Calculated properties

yttrium cyanamide (R-3c) by DFT (r2SCAN) -> K_0 80 GPa
Zr3Pt3As4 (I-43d) by DFT (r2SCAN) -> K_0 153 GPa
Hf2O(AsO4)2 (C2/m) by DFT (r2SCAN) -> K_0 82 GPa
C7H12N6 (P-1) by r2SCAN+rVV10 -> K_0 21 GPa
YMn2B6 (Immm) by DFT (r2SCAN) -> K_0 207 GPa
Sc8Se (P-62m) by DFT (r2SCAN) -> K_0 62 GPa
fcc rhodium monohydride by DFT (r2SCAN) -> K_0 242 GPa
C6H7N3OS (P-1) by r2SCAN+rVV10 -> K_0 19 GPa